First-principles data

indium zinc oxide (amorphous, 2 In per 1 Zn), defect-free / r²SCAN with semicore states (remark: such values missed their lab check, which had only other elements; a learned potential made the glass) / ¹¹⁵In NMR quadrupolar coupling C_Q (mean absolute value, averaged over 8 melt-quench models): 214 MHz / mean absolute C_Q(¹¹⁵In), min. of 8 quenched samples: 200 MHz / upper end of the range of mean ¹¹⁵In C_Q magnitudes across 8 quenched samples: 240 MHz / 1σ of the mean absolute ¹¹⁵In C_Q over 8 quenched samples: 13 MHz
non-crystalline In–Ga–Zn oxide with [In]:[Ga]:[Zn] = 5:1:3, 40 In atoms, defect-free, quenched sample 6 / DFT-r2SCAN (remark: such values missed their lab check, which had only other elements; a learned potential made the glass) / mean absolute ¹¹⁵In quadrupolar coupling constant C_Q over all sites: 196 MHz / mean absolute ¹¹⁵In C_Q of the 20 InO5 sites: 217 MHz / mean absolute ¹¹⁵In C_Q of the 20 InO6 sites: 176 MHz
indium gallium oxide (amorphous, 1 In per 2 Ga), 24 In atoms, defect-free, quenched sample 8 / DFT-r2SCAN (remark: such values missed their lab check, which had only other elements; a learned potential made the glass) / mean absolute ¹¹⁵In quadrupolar coupling constant C_Q over all sites: 209 MHz / mean absolute ¹¹⁵In C_Q of the 14 InO5 sites: 182 MHz / mean absolute ¹¹⁵In C_Q of the 9 InO6 sites: 243 MHz
non-crystalline In–Ga–Zn oxide with [In]:[Ga]:[Zn] = 3:2:1, defect-free / HSE06 on r²SCAN geometries (remark: such values missed their lab check, which had only other elements; a learned potential made the glass) / ¹¹⁵In NMR quadrupolar coupling C_Q (mean absolute value, averaged over 8 melt-quench models): 216 MHz / mean absolute C_Q(¹¹⁵In), min. of 8 quenched samples: 198 MHz / upper end of the range of mean ¹¹⁵In C_Q magnitudes across 8 quenched samples: 232 MHz / 1σ of the mean absolute ¹¹⁵In C_Q over 8 quenched samples: 14 MHz